DFT results

AM05 run on ordered Rb0.5K0.5BiF4 in C2/m, no. 12 (remark: doubtful) finished: conduction-band effective mass = 1.30 mₑ
HSE06 run on Hf2ZrPtS8 in C2/m, no. 12 (remark: doubtful) finished: conduction-band effective mass = 0.43 mₑ
optB86b-vdW run on NaPbCl3 in Pm finished: conduction-band effective mass = 0.73 mₑ
HISS+SOC run on ordered In0.25Ga0.25Al0.5P0.5Sb0.5 in Pm, no. 6 finished: conduction-band effective mass = 0.20 mₑ
r2SCAN run on BaSrCaF6 in Imm2, no. 44 finished: conduction-band effective mass = 0.54 mₑ
PBEsol run on CsZnBiBr6 in P312, no. 149 finished: conduction-band effective mass = 0.89 mₑ
r²SCAN+D3(BJ) run on GaBNAs in P-6m2, no. 187 finished: conduction-band effective mass = 0.10 mₑ
PBEsol run on Cs2TeF4Br2 in I4/mmm, no. 139 (remark: doubtful) finished: conduction-band effective mass = 0.77 mₑ